Simulation summary

When a normal Al-O bond in the near-interface region of Al2O3 on Ge(001) (0.9 Å into the amorphous Al2O3 from interface 1, the upper (001) face of Ge against Al2O3, total charge 0, reaction: Al-O + HF → Al-F + H-O) is calculated with RPBE + transition-state theory with a kT/h prefactor (remark: one path at one site in one model; a route with other bond changes is lower; not checked against measurements), the log10 of the zero-point-corrected forward rate per second (at 125 °C) is 0.6 and the log10 of the zero-point-corrected forward rate per second (at 400 °C) is 5.9.
When the etch step CH3F(g) → CH3 (on 2 Ag) + F (on 3 Ag) (CH3F breaking its C-F bond) on adsorbate-free Ag(111) (1.15 nm² slab cell) is calculated with r2SCAN+rVV10 (remark: not checked against measurements), the adsorption energy before reaction (negative if bound) is -0.26 eV and the reaction energy (from the separated reactants to the product) is -0.07 eV.